formula; system; functional; remark; log10 of the uptake rate on Mo(110) over that on aminated cristobalite (250 °C); log10 of the uptake rate on Mo(110) over that on aminated cristobalite (400 °C); log10 of the uptake rate on Mo(110) over that on aminated cristobalite (550 °C)
bare Mo(110) versus α-cristobalite SiO2(101) with 4.9 NH2 per nm²; initial uptake of MoCl5 with no inhibitor, precursor at 10 Pa; transition-state theory on rev-vdW-DF2//r2SCAN+rVV10 (no better than guessing on published processes); "this method missed its lab check on sticking probabilities; first steps on ideal surfaces, not a film's selectivity; the slab has a lower form; this approach missed its lab check on selectivity; uptake on Mo(110) may be too high"; 0.0; 0.1; 0.7